Computed values

Within PET-OMAD-S (machine-learned potential), tetragonal Al2As2InP [I-4m2, #119] is found to have an elastic constant C44 of 41.09 GPa, a ν (Hill average) of 0.297, an empirically estimated Vickers hardness of 4.766 GPa, an isotropic aggregate VP of 5.171 km s⁻¹, a polycrystalline shear wave velocity of 2.776 km s⁻¹ and a Debye characteristic temperature from elastic data of 321.6 K. LuBi2O4Cl [P4/mmm] was studied in PET-OMAD-S (machine-learned potential), where its elastic constant C44 equals 23.25 GPa, its ν (Hill average) equals 0.234, its isotropic aggregate VP equals 3.896 km s⁻¹, its polycrystalline shear wave velocity equals 2.294 km s⁻¹ and its Debye characteristic temperature from elastic data equals 298.3 K. Within PET-OMat-S (machine-learned potential), InB3P4 [P-4m2] is found to have an elastic constant C44 of 72.99 GPa, a ν (Hill average) of 0.258, an empirically estimated Vickers hardness of 10.12 GPa, an isotropic aggregate VP of 7.304 km s⁻¹, a polycrystalline shear wave velocity of 4.170 km s⁻¹ and a Debye characteristic temperature from elastic data of 564.5 K. tetragonal Mg3STe2 [I-4m2, #119] was studied in PET-MAD-S 1.6+D3(BJ) (machine-learned potential), where its elastic constant C44 equals 22.08 GPa, its ν (Hill average) equals 0.332, its isotropic aggregate VP equals 4.325 km s⁻¹, its polycrystalline shear wave velocity equals 2.170 km s⁻¹ and its Debye characteristic temperature from elastic data equals 235.7 K. LaZn [Pm-3m] was studied in GGA-PBEsol, where its elastic constant C44 equals 39.37 GPa, its ν (Hill average) equals 0.284, its isotropic aggregate VP equals 3.633 km s⁻¹, its polycrystalline shear wave velocity equals 1.995 km s⁻¹ and its Debye characteristic temperature from elastic data equals 226.2 K. Rb [Im-3m] (at 2 GPa) was studied in GGA-PBEsol, where its elastic constant C44 equals 3.50 GPa and its ν (Hill average) equals 0.404. Experimentally, Rb (bcc, Im-3m) at ambient pressure has a Poisson's ratio of 0.29. Experimentally, Rb (cubic, Im-3m) at ambient pressure has a C44 of 1.71 GPa (single crystal, 170 K). CdHgSe2 [P-4m2] was studied in PET-OMAD-S (machine-learned potential), where its elastic constant C44 equals 21.74 GPa, its ν (Hill average) equals 0.369, its isotropic aggregate VP equals 3.194 km s⁻¹, its polycrystalline shear wave velocity equals 1.454 km s⁻¹ and its Debye characteristic temperature from elastic data equals 159.8 K. Within PET-OMAD-S (machine-learned potential), rhombohedral GeMgN2 [R3m, #160] is found to have an elastic constant C44 of 50.21 GPa, a ν (Hill average) of 0.295, an isotropic aggregate VP of 7.194 km s⁻¹, a polycrystalline shear wave velocity of 3.882 km s⁻¹ and a Debye characteristic temperature from elastic data of 563.9 K. Within PET-OMAD-S (machine-learned potential), L10 AuCu (at 9 GPa) is found to have an elastic constant C44 of 86.36 GPa, a ν (Hill average) of 0.383, an isotropic aggregate VP of 4.122 km s⁻¹, a polycrystalline shear wave velocity of 1.795 km s⁻¹ and a Debye characteristic temperature from elastic data of 253.6 K. Within PET-OMAD-S (machine-learned potential), rhombohedral CdF6Pt [R-3, #148] is found to have an elastic constant C44 of 27.48 GPa, a ν (Hill average) of 0.279, an isotropic aggregate VP of 2.751 km s⁻¹, a polycrystalline shear wave velocity of 1.524 km s⁻¹ and a Debye characteristic temperature from elastic data of 209.9 K. Within GGA-PBEsol, trigonal Ga3P2Sb [P3m1, #156] is found to have an elastic constant C44 of 36.38 GPa, a ν (Hill average) of 0.255, an empirically estimated Vickers hardness of 6.098 GPa, an isotropic aggregate VP of 5.072 km s⁻¹, a polycrystalline shear wave velocity of 2.908 km s⁻¹ and a Debye characteristic temperature from elastic data of 339.3 K. Within LDA, cubic GePdTi [F-43m, #216] is found to have an elastic constant C44 of 81.59 GPa, a ν (Hill average) of 0.339, an isotropic aggregate VP of 5.620 km s⁻¹, a polycrystalline shear wave velocity of 2.772 km s⁻¹ and a Debye characteristic temperature from elastic data of 363.7 K.